Simulation summary

crystal  symmetry  system  theory  result
Ba1 C1 Pd2 Te1  P4mm, #99  (001) biaxial strain, ε = -3%  PBE+SOC  density of states within about 0.2 eV of the Fermi level 0.452 states/eV per atom
C1 Hf1 N2 Ti2  P3m1, #156  keeping the HfZr2CN2 lattice  r²SCAN  density of states within about 0.2 eV of the Fermi level 0.427 states/eV per atom
In1 Nb1 V2  Ama2, #40  biaxially strained by +1.5% in the (001) plane, cell otherwise fixed  GGA-PBEsol  density of states within about 0.2 eV of the Fermi level 1.377 states/eV per atom
TiC2  P6/mmm  -  GGA-PBE  density of states within about 0.2 eV of the Fermi level 0.344 states/eV per atom; mean Fermi velocity 4.689 10⁵ m/s; resistivity times mean free path, ρλ (mean over directions) 9.482 10⁻¹⁶ Ω m²; resistivity times mean free path, ρλ (in the basal plane) 8.312 10⁻¹⁶ Ω m²; resistivity times mean free path, ρλ (along c) 13.20 10⁻¹⁶ Ω m²
Ag3 Cu3 Sn2  Pm, #6  -  r²SCAN  density of states within about 0.2 eV of the Fermi level 0.239 states/eV per atom
Ge1 Si3 Ta1 W3  Pmm2, #25  -  GGA-PBEsol  density of states within about 0.2 eV of the Fermi level 0.521 states/eV per atom
Bi1 Sb1 Se4  P-6m2, #187  -  LDA  density of states within about 0.2 eV of the Fermi level 0.689 states/eV per atom
cubic SrVO3  -  -  GGA-PBE  density of states within about 0.2 eV of the Fermi level 0.310 states/eV per atom; largest spin moment on one atom 0.000 μB
Pt2PdNiSi4  Pm  +2.4% biaxial strain in the (100) plane  GGA-PBEsol  density of states within about 0.2 eV of the Fermi level 0.333 states/eV per atom
Ba1 Cu1 Fe1 O5 Y1  P4mm, #99  -  GGA-PBEsol  density of states within about 0.2 eV of the Fermi level 0.249 states/eV per atom; spin polarisation near the Fermi level -10.70 %; largest spin moment on one atom 3.464 μB
CoNiGeSi  Pm  -  GGA-PBE  density of states within about 0.2 eV of the Fermi level 0.397 states/eV per atom
Ge1 Ti1  P6_3/mmc, #194  -  r²SCAN  density of states within about 0.2 eV of the Fermi level 0.269 states/eV per atom; mean Fermi velocity 3.398 10⁵ m/s
Cr1 N3 V1 W1  P3m1, #156  -  LDA  density of states within about 0.2 eV of the Fermi level 0.635 states/eV per atom
WC-type VN  -  uniaxially strained by +2% along [1-100]  LDA  density of states within about 0.2 eV of the Fermi level 0.170 states/eV per atom; energy relative to the unstrained cell 6.160 meV/atom; uniaxial stress, positive in tension 11.90 GPa
Pt2Pd2GeSi3  Pm  -1% biaxial strain in the (001) plane  GGA-PBE  density of states within about 0.2 eV of the Fermi level 0.298 states/eV per atom; energy relative to the unstrained cell 2.079 meV/atom; mean in-plane stress, positive in tension -1.965 GPa
AgGaSn  I4mm  -  r²SCAN  density of states within about 0.2 eV of the Fermi level 0.381 states/eV per atom